## AlN(10-10) with one NH2 on each surface Al atom and one H on each surface N atom, surface N atom (bonded to 3 Al, and to Al of the adsorbate; 1.7 Å below the adsorbate-free surface's top heavy atom) beside the adsorbed product of the step N-H* + AlMe2(OiPr) → N-AlMe(OiPr)* + CH4, coverage 1.08 × 10¹⁴ cm⁻²
r2SCAN+rVV10 results
remark: the product may have lower forms
smallest bonded N–Al distance: 1.88 Å
maximum bond distance r_max(N–Al): 1.90 Å
r(N_surf–Al_ads): 1.92 Å